First-principles data

Calculations on MgNb2Si2 (P4/mbm) with GGA-PBEsol yield an elastic tensor component C33 of 275.4 GPa, an elastic tensor component C44 of 132.6 GPa, a ν_VRH of 0.251, an aggregate compressional wave velocity VP of 7.036 km s⁻¹, an isotropic aggregate VS of 4.058 km s⁻¹ and a θD from elastic constants of 534.7 K. Calculations on Cs2N3I (P4/mbm) with GGA-PBEsol yield an elastic tensor component C33 of 23.92 GPa, an elastic tensor component C44 of 8.35 GPa, a ν_VRH of 0.263, an aggregate compressional wave velocity VP of 2.522 km s⁻¹, an isotropic aggregate VS of 1.429 km s⁻¹ and a θD from elastic constants of 153.8 K. With HSE06 hybrid DFT, we obtain for NbZrGe2As2 (P4mm) an elastic tensor component C33 of 301.9 GPa, an elastic tensor component C44 of 21.05 GPa, a ν_VRH of 0.318, an aggregate compressional wave velocity VP of 5.339 km s⁻¹, an isotropic aggregate VS of 2.761 km s⁻¹ and a θD from elastic constants of 353.3 K. Calculations on AgCu2SbSe4 (I-42m) with GGA-PBEsol yield an elastic tensor component C33 of 78.03 GPa, an elastic tensor component C44 of 24.95 GPa, a ν_VRH of 0.370, an aggregate compressional wave velocity VP of 3.865 km s⁻¹, an isotropic aggregate VS of 1.756 km s⁻¹ and a θD from elastic constants of 205.7 K. With GGA-PBEsol, we obtain for YFe2Ga2C (P4/mmm) an elastic tensor component C33 of 253.6 GPa, an elastic tensor component C44 of 106.6 GPa, a ν_VRH of 0.223, an aggregate compressional wave velocity VP of 6.633 km s⁻¹, an isotropic aggregate VS of 3.962 km s⁻¹ and a θD from elastic constants of 552.5 K. Calculations on Ca2YS3 (P-3m1) with HSE06 hybrid DFT yield an elastic tensor component C33 of 124.2 GPa, an elastic tensor component C44 of 59.64 GPa, a ν_VRH of 0.222, an aggregate compressional wave velocity VP of 6.437 km s⁻¹, an isotropic aggregate VS of 3.847 km s⁻¹ and a θD from elastic constants of 451.5 K. Calculations on BaIrPdO6 (P312) with GGA-PBEsol yield an elastic tensor component C33 of 99.38 GPa, an elastic tensor component C44 of 33.86 GPa, a highest spin moment of any atom of 0.995 Bohr magnetons, a ν_VRH of 0.340, an aggregate compressional wave velocity VP of 4.578 km s⁻¹ and an isotropic aggregate VS of 2.256 km s⁻¹. With HSE06 hybrid DFT, we obtain for HfZrRu2As2 (P-4m2) an elastic tensor component C33 of 239.0 GPa, an elastic tensor component C44 of 56.41 GPa, a ν_VRH of 0.359, an aggregate compressional wave velocity VP of 5.039 km s⁻¹, an isotropic aggregate VS of 2.365 km s⁻¹ and a θD from elastic constants of 300.1 K. With HSE12, we obtain for LaYBi2 (R-3m) an elastic tensor component C33 of 85.21 GPa, an elastic tensor component C44 of 45.58 GPa, a ν_VRH of 0.250, an aggregate compressional wave velocity VP of 3.551 km s⁻¹, an isotropic aggregate VS of 2.051 km s⁻¹ and a θD from elastic constants of 209.5 K. With GGA-PBEsol, we obtain for Ca2Pd3Si (R-3m) an elastic tensor component C33 of 198.3 GPa, an elastic tensor component C44 of 25.85 GPa, a ν_VRH of 0.325, an aggregate compressional wave velocity VP of 4.972 km s⁻¹, an isotropic aggregate VS of 2.530 km s⁻¹ and a θD from elastic constants of 323.6 K. Calculations on CaPtZn2 (P4/mmm) with HSE06 hybrid DFT yield an elastic tensor component C33 of 99.79 GPa, an elastic tensor component C44 of 26.26 GPa, a ν_VRH of 0.333, an aggregate compressional wave velocity VP of 3.591 km s⁻¹, an isotropic aggregate VS of 1.797 km s⁻¹ and a θD from elastic constants of 227.0 K. Calculations on AgGa3As2S2 (P-4m2) with GGA-PBEsol yield an elastic tensor component C33 of 97.78 GPa, an elastic tensor component C44 of 35.61 GPa, a ν_VRH of 0.311, an aggregate compressional wave velocity VP of 4.679 km s⁻¹, an isotropic aggregate VS of 2.453 km s⁻¹ and a θD from elastic constants of 291.9 K.